When N(O) (2-fold site) in glaserite-type Rb3NaRu2O8 (substitution level 1/24) is calculated with PBEsol+DMFT, the largest lasting moment of a d shell in the paramagnet is 1.291 μB and the largest instantaneous moment of a d shell is 1.966 μB.

We ran PBEsol+DMFT on La2Co2GeSi in P4mm, No. 99 and found that its largest lasting moment of a d shell in the paramagnet is 0.339 μB and its largest instantaneous moment of a d shell is 1.434 μB.

We ran PBEsol+DMFT on Mg2Co3Ga in P6_3/mmc, No. 194 and found that its largest lasting moment of a d shell in the paramagnet is 0.623 μB, its largest instantaneous moment of a d shell is 1.481 μB and its mass enhancement of the quasiparticles is 2.061.

When Ti5MnRh6 in P2/m is calculated with PBEsol+DMFT, the largest lasting moment of a d shell in the paramagnet is 3.802 μB and the largest instantaneous moment of a d shell is 3.921 μB.

We ran PBEsol+DMFT on the Fe2CoNi3(010) surface in Cmmm, No. 65 (thickness t = 5.2 Å) and found that its largest lasting moment of a d shell in the paramagnet is 2.730 μB and its largest instantaneous moment of a d shell is 2.875 μB.

When Al(Ti) (q = 0) in TiCrAl6 in P4/mmm, No. 123 (cell size N_atoms = 32) is calculated with PBEsol+DMFT, the largest lasting moment of a d shell in the paramagnet is 1.673 μB and the largest instantaneous moment of a d shell is 2.497 μB.

When O(i) (q = 0) in CaInVF6 in P312, No. 149 (cell size N_atoms = 27) is calculated with PBEsol+DMFT, the largest lasting moment of a d shell in the paramagnet is 1.958 μB and the largest instantaneous moment of a d shell is 2.105 μB.

When Se substituting for P in LaCo2SiP in I4mm (1 in 5) is calculated with PBEsol+DMFT, the largest lasting moment of a d shell in the paramagnet is 0.401 μB and the largest instantaneous moment of a d shell is 1.407 μB.

When Pb(Co) in fct CoPt (substitution level 1/16) is calculated with PBEsol+DMFT, the largest lasting moment of a d shell in the paramagnet is 1.451 μB and the largest instantaneous moment of a d shell is 1.853 μB.

We ran PBEsol+DMFT on a (001) thin film of Ni4ZnO5 (around 7 Å thick, {110} surface in the parent cubic setting) (remark: not the ground state) and found that its largest lasting moment of a d shell in the paramagnet is 1.909 μB and its largest instantaneous moment of a d shell is 1.934 μB.

When Fe5Pt4Pd in P2/m, No. 10 is calculated with PBEsol+DMFT, the largest lasting moment of a d shell in the paramagnet is 2.746 μB and the largest instantaneous moment of a d shell is 2.916 μB.

We ran PBEsol+DMFT on FeN4 in P-1, No. 2 and found that its largest lasting moment of a d shell in the paramagnet is 0.262 μB and its largest instantaneous moment of a d shell is 1.332 μB.

We ran PBEsol+DMFT on MnCoSn4 in I422, No. 97 and found that its largest lasting moment of a d shell in the paramagnet is 2.261 μB and its largest instantaneous moment of a d shell is 2.773 μB.

When Na substituting for Pt in half-Heusler TiPtGe in F-43m (1 in 8) is calculated with PBEsol+DMFT, the largest lasting moment of a d shell in the paramagnet is 0.265 μB and the largest instantaneous moment of a d shell is 1.609 μB.

We ran PBEsol+DMFT on MgFeRhPt in F-43m, No. 216 and found that its largest lasting moment of a d shell in the paramagnet is 2.955 μB and its largest instantaneous moment of a d shell is 3.074 μB.

We ran PBEsol+DMFT on Se(Cu) (q = 0) (site 2 of 3) in Cu6MnWSe8 in P-4m2, No. 115 (cell size N_atoms = 32) and found that its largest lasting moment of a d shell in the paramagnet is 4.192 μB and its largest instantaneous moment of a d shell is 4.305 μB.

We ran PBEsol+DMFT on the Pd4AgSn(100) surface in C2/m, No. 12 (thickness t = 4.2 Å) and found that its largest lasting moment of a d shell in the paramagnet is 0.020 μB, its largest instantaneous moment of a d shell is 0.599 μB and its mass enhancement of the quasiparticles is 1.027.

When the (10-10) surface of Mg2MnNi3 in P63/mmc (8.4 Å film) is calculated with PBEsol+DMFT, the largest lasting moment of a d shell in the paramagnet is 3.251 μB and the largest instantaneous moment of a d shell is 3.436 μB.

When the (100) surface of Mn3Ga2Al in Cmmm (7.6 Å film) is calculated with PBEsol+DMFT, the largest lasting moment of a d shell in the paramagnet is 3.459 μB and the largest instantaneous moment of a d shell is 3.612 μB.

When TiMnFeAl in F-43m, No. 216 is calculated with PBEsol+DMFT, the largest lasting moment of a d shell in the paramagnet is 2.125 μB and the largest instantaneous moment of a d shell is 2.691 μB.

When a neutral Ti-on-Te antisite (site 3 of 3) in TiPt2Se3Te3 in P3m1 (36-atom cell) is calculated with PBEsol+DMFT, the largest lasting moment of a d shell in the paramagnet is 0.355 μB and the largest instantaneous moment of a d shell is 1.487 μB.

We ran PBEsol+DMFT on the (100) surface of MgCo2B2 in I4/mmm (5.1 Å film) and found that its largest lasting moment of a d shell in the paramagnet is 0.214 μB, its largest instantaneous moment of a d shell is 1.412 μB and its mass enhancement of the quasiparticles is 1.400.

We ran PBEsol+DMFT on Fe2AgS3 in Cmce, No. 64 and found that its largest lasting moment of a d shell in the paramagnet is 0.746 μB and its largest instantaneous moment of a d shell is 1.997 μB.

When Mo(Te) (q = 0) (site 3 of 4) in Mo3VTe8 in Imm2, No. 44 (cell size N_atoms = 24) is calculated with PBEsol+DMFT, the largest lasting moment of a d shell in the paramagnet is 0.655 μB and the largest instantaneous moment of a d shell is 2.024 μB.

When H(i) (q = 0) in TiCr6P4 in P-6m2, No. 187 (cell size N_atoms = 33) is calculated with PBEsol+DMFT, the largest lasting moment of a d shell in the paramagnet is 0.702 μB and the largest instantaneous moment of a d shell is 2.051 μB.

We ran PBEsol+DMFT on the WNi2(110) surface in Immm, No. 71 (thickness t = 4.2 Å) and found that its largest lasting moment of a d shell in the paramagnet is 0.085 μB, its largest instantaneous moment of a d shell is 1.045 μB and its mass enhancement of the quasiparticles is 1.264.

We ran PBEsol+DMFT on L21-TiNi2Al and found that its largest lasting moment of a d shell in the paramagnet is 0.105 μB, its largest instantaneous moment of a d shell is 1.605 μB and its mass enhancement of the quasiparticles is 1.296.

We ran PBEsol+DMFT on the NaTl2CrCl6(10-10) surface in P-3m1, No. 164 (thickness t = 11.9 Å) and found that its largest lasting moment of a d shell in the paramagnet is 3.053 μB and its largest instantaneous moment of a d shell is 3.212 μB.

We ran PBEsol+DMFT on O(N) (site 1 of 3) in Hf3Cr2C2N3 in R3m, No. 160 (substitution level 1/12) and found that its largest lasting moment of a d shell in the paramagnet is 1.822 μB and its largest instantaneous moment of a d shell is 2.487 μB.

We ran PBEsol+DMFT on a neutral Ti vacancy (next to 1 C, 2 N and 3 O) in Ti6CN2O3 in P-1 (36-atom cell) and found that its largest lasting moment of a d shell in the paramagnet is 0.151 μB and its largest instantaneous moment of a d shell is 1.482 μB.

We ran PBEsol+DMFT on FePtNi3 in Cm, No. 8 and found that its largest lasting moment of a d shell in the paramagnet is 2.375 μB and its largest instantaneous moment of a d shell is 2.680 μB.

When Cu3Au-type Ni3In is calculated with PBEsol+DMFT, the largest lasting moment of a d shell in the paramagnet is 0.200 μB and the largest instantaneous moment of a d shell is 1.000 μB.